{"compound": "AuCu5", "space_group": "Pmmn", "method": "PET-OMat-S (machine-learned potential)", "atomic volume [Å³/atom]": 13}